First-principles data

CSi$_4$ (I4$_1$/amd), (101) facet, t$_{film}$ = 10.4 Å; DFT (PBEsol); surface energy 1.11 J/m2
Zn3TaNb2F18 (Immm); DFT (r2SCAN) (remark: doubtful: the average over energy may be far from the value at the Fermi level itself, and can even change the other way); density of states within about 0.4 eV of the Fermi level 1.016 states/eV per atom
Br$_6$Cs$_2$Tc, (110) film, approximately 11 Å thick, indexed in the ordered unit cell, with I on the outermost Br sites; HSE03 (remark: doubtful: the cells may be in different spin or electronic states, so their differences needn't come from the stated change); work function 5.59 eV
AlCo$_2$Ti (Imm2), (100) facet, t$_{film}$ = 9.2 Å; DFT (PBEsol) (remark: doubtful: a missing or small moment may come from starting with too little spin, or none); density of states within about 0.2 eV of the Fermi level 0.986 states/eV per atom
SSb$_3$Sc$_5$ (P$\bar{3}$1m), Cl$_{\mathrm{S}}$, site fraction 1/6; hybrid DFT (HSE06); substitution energy 0.95 eV
ordered Sc$_{0.75}$Ga$_{0.25}$N (C2/m), neutral v$_{\mathrm{Ga}}$, 32 atoms per supercell; DFT (r2SCAN); mean outward shift of the defect site's first shell of neighbours 0.147 Å; largest shift of a host atom 0.162 Å
TiRuAgAl (I-4m2), (100) surface, 7.5 Å film; DFT (PBEsol); surface energy 1.74 J/m2
CaSiN$_2$ (calcium silicon nitride) (I$\bar{4}$2d), (110) facet, t$_{film}$ = 9.2 Å; DFT (r2SCAN); electron affinity 1.41 eV
L12 Ag$_3$In, Ru$_{\mathrm{Ag}}$, site fraction 1/24; optB86b-vdW (remark: doubtful: it includes the strain energy of another functional's geometry); substitution energy 1.05 eV
Al$_2$GaN$_5$Sc$_2$ (R3m), neutral v$_{\mathrm{N}}$ (site 4 of 5), 40-atom supercell, elemental reference states; DFT (LDA) (remark: doubtful: it includes the strain energy of another functional's geometry); defect formation energy 4.56 eV
Nb2Ru6B (Fm-3m); r2SCAN+D3(BJ)-ATM; volume 13.6 Å³/atom
LaPdZn (Pnma), Li$_{\mathrm{Zn}}$, site fraction 1/8; DFT (r2SCAN); density of states within about 0.4 eV of the Fermi level 0.635 states/eV per atom